According to DFT-PBEsol, Ge2Mg3N6Si (space group P31m) (P31m order with 33% unlike pairs) has a configurational energy relative to the ordered P31m structure containing 67% unlike pairs of 7.619 meV per atom.